Calculated properties

1. P-3m1 Hf2N2S(01-11) on P42/mnm TiO2(100): r²SCAN+rVV10 with HSE06 band edges band offset VBM(Hf$_2$N$_2$S) − VBM(TiO$_2$) 2.67 eV, band offset CBM(Hf$_2$N$_2$S) − CBM(TiO$_2$) 1.04 eV
2. CuGaSe$_2$(110) with a BaO$_2$(001) overlayer: r²SCAN+rVV10 with HSE06 band edges band offset VBM(BaO$_2$) − VBM(CuGaSe$_2$) -1.27 eV, band offset CBM(BaO$_2$) − CBM(CuGaSe$_2$) 1.23 eV
3. Pbcn CaNb2O6(100) on Pca21 ZrO2(210): r²SCAN+rVV10 with HSE06 band edges band offset VBM(CaNb$_2$O$_6$) − VBM(ZrO$_2$) -0.314 eV, band offset CBM(CaNb$_2$O$_6$) − CBM(ZrO$_2$) -0.530 eV
4. CdTe(110) with a TlSbTe$_2$(10$\bar{1}$4) overlayer: r²SCAN+rVV10 with HSE06 band edges band offset VBM(TlSbTe$_2$) − VBM(CdTe) 0.747 eV, band offset CBM(TlSbTe$_2$) − CBM(CdTe) -0.433 eV
5. rhombohedral Al$_2$O$_3$(0001) with a ThO$_2$(111) overlayer: r²SCAN+rVV10 with HSE06 band edges band offset VBM(ThO$_2$) − VBM(Al$_2$O$_3$) 0.296 eV, band offset CBM(ThO$_2$) − CBM(Al$_2$O$_3$) -1.87 eV
6. Ag$_2$O(110) with a Ga$_2$AsP(100) [zincblende (110)] overlayer: r²SCAN+rVV10 with HSE06 band edges band offset VBM(Ga$_2$AsP) − VBM(Ag$_2$O) 0.796 eV, band offset CBM(Ga$_2$AsP) − CBM(Ag$_2$O) 1.52 eV
7. hexagonal MoTe$_2$(0001) with a RbLuS$_2$(0001) overlayer: r²SCAN+rVV10 with HSE06 band edges band offset VBM(RbLuS$_2$) − VBM(MoTe$_2$) 0.746 eV, band offset CBM(RbLuS$_2$) − CBM(MoTe$_2$) 2.77 eV
8. CaZrO$_3$(010) with a BaO(100) overlayer: r²SCAN+rVV10 with HSE06 band edges band offset VBM(BaO) − VBM(CaZrO$_3$) 0.523 eV, band offset CBM(BaO) − CBM(CaZrO$_3$) -1.88 eV